At the HSE06 level, NaScP₂S₆ in No. 163 shows a theoretical VBM–CBM gap of 3.50 eV.

At the r2SCAN level, the Li₈Cd (1 0 0) surface in No. 139 shows a workfunction of 2.91 eV.

According to r2SCAN, ZrCu₇Al₅ in No. 44 has an E_f of -0.33 eV per atom.

According to r2SCAN, AuPO4 in C2/c has a shear modulus of 19 GPa and an elastic modulus of 47 GPa.

According to r2SCAN, Rh₃SnBi₂ in No. 63 has a cell volume per atom of 20.4 A^3/atom.

According to r2SCAN, CaC2-type barium peroxide has a mass per unit volume of 5.65 g/cm3, an energy relative to competing phases of -208 meV/atom and an E_coh per atom of 4.66 eV per atom. Measurements on it find a density of 5.43 g/cm³ (tetragonal).

According to RPBE, the (301) surface of ZrPd4Au4 in I4/mmm (remark: on (301), S next to Pd and Zr, H to Au, Pd and Zr) has a dissociative chemisorption energy of H₂S with fragments on neighbouring sites at the RPBE level of -1.18 eV.

At the r2SCAN level, the PdInSb (1 1 1) surface in No. 216 shows a surface energy σ of 0.59 J/m².

According to a fit to the RPA's screening (on r²SCAN's bands), ScAsS in No. 62 has a range-separation parameter μ of 1.30 Å⁻¹.

According to r²SCAN+U, NiVO4 in Cmcm has a cell volume per atom of 11.2 A^3/atom.

At the r²SCAN+rVV10 level, AgC₃ON₃ in No. 61 shows a position of the hole polaron level relative to the valence band edge of 0.44 eV and a stabilisation energy of the self-trapped hole relative to the delocalised hole of 0.148 eV.

At the r²SCAN+rVV10 level, BiSbSi₂Te₆ in No. 146 (orbitals: Bi Sb Si Te) shows a Sb p contribution to the monolayer conduction band minimum of 22 %, a Si s-orbital character of the CBM in the freestanding monolayer of 6 %, a Si p contribution to the monolayer conduction band minimum of 10 %, a Te s-orbital character of the CBM in the freestanding monolayer of 17 % and a Te p contribution to the monolayer conduction band minimum of 20 %.

At the r2SCAN level, Cu at infinite dilution in Hf₃NbMn₈ in No. 156 shows a dissolution energy of copper of 0.19 eV, a ΔH_sol(Cu) at saturation of 0.37 eV, a volume change per Cu solute atom of -1.4 Å3 and a heat of solution at saturation minus that from the element of 0.18 eV.

At the r2SCAN level, Bi₁₅ScNb₁₆O₆₄ in No. 1 shows an E_f of -2.35 eV per atom.

At the r2SCAN level, the (10-12) surface of Au2Ga2Sb in P63/mmc shows a surface energy σ of 0.61 J/m².

At the PBE0 level, Zr₇V(P₂O₇)₈ in No. 2 (remark: the magnetic order is undecided) shows a net spin moment of 0.01 μB/atom.